Simulation summary

| Crystal | Theory | Remark | Material density [g/cc] | Modulus of elasticity in tension [GPa] | Mean cationic coordination number ⟨CN⟩ | Bond length averaged over all bonds [Å] | Formation energy [eV/atom] |
|---|---|---|---|---|---|---|---|
| amorphous In47Zn27Zr16Ga10 oxide | r²SCAN+rVV10 | a learned potential made the glass | 6.178 | 114 | 5.22 | 2.087 | -2.10 |